Compound, Space group, Case, Method, Remark, Net magnetic moment [μB/atom]
Ba2 Mo3 O8, "C2/m, monoclinic", -, r2SCAN meta-GGA, -, 0.46
CrPd2O6, C2/m, spins alternating (010) planes, HSE06 hybrid DFT, -, 0.00
Se1 V1, "P63/mmc, hexagonal", ε_biax = -2% in the (0001) plane, TASK, not the ground state, 1.50
Ce1 Pt2 Zn3, "P6/mmm, hexagonal", ε_biax = -1% in the (0001) plane, DFT (PBEsol), doubtful, 0.08
scheelite GdAsO4, -, -, r²SCANh, -, 1.17
YbMnSb2, P4/nmm, spins parallel, r2SCAN meta-GGA, 4f moments left out, 1.04
F6 In1 Sr1 V1, "P312, trigonal", with the lattice vectors of CaInVF6, DFT (PBEsol), -, 0.22
Co1 Fe3 Ni6 Pd2, "P4mm, tetragonal", ε_biax = +1.5% in the (110) plane, r2SCAN meta-GGA, -, 1.36
B2 Mn1 O6 Sr1, "R-3, rhombohedral", collinear up-up-down state, HSE06 hybrid DFT, -, 0.10
Cr3 Mn2 Ru1 V2, "Pmmm, orthorhombic", -, PBEsol+SOC, doubtful, 0.22
Ba1 F6 Ru1, "R-3m, rhombohedral", -, DFT (PBEsol), -, 0.25
Co5AlCu, I4mm, -, HSE06 hybrid DFT, -, 1.26
Co2 Ga1 Zn1, "I4/mmm, tetragonal", -, r2SCAN meta-GGA, -, 0.00
GdPdSn, P-62m, on the lattice of GdPdAl, PBEsol+SOC, -, 2.36
C10H22MnN4O16P4, "P-1, triclinic", at a pressure of 5 GPa, r²SCAN+rVV10+SOC, -, 0.09
Au1 Fe8, "Immm, orthorhombic", antiferromagnetic order between adjacent (001) planes, MS-PBEl, -, 0.00
Au3 Cr1 Pt4, "I4/mmm, tetragonal", with the lattice vectors of CrPt4Cu3, r2SCAN meta-GGA, -, 0.38
LaMn2Si2C, P4/mmm, spins ferromagnetic, DFT (PBEsol), -, 0.10
FeMnCo2Ni8, P-31m, -, DFT (PBEsol), -, 1.13
La5 Se4 Ti1, "I4/m, tetragonal", -, HSE06 hybrid DFT, -, 0.56
VInSbF6, P3, spins up-up-down, PBEsol+SOC, -, 0.11
MgFe2B2, I4/mmm, -, r2SCAN meta-GGA, not the ground state, 0.57
Ba3 Fe2 Se9 Sr1, "P3m1, trigonal", at a pressure of 1.5 GPa, WC, not the ground state, 0.01
Fe5In2Si, Fmmm, -, HSE06 hybrid DFT, not the ground state, 1.24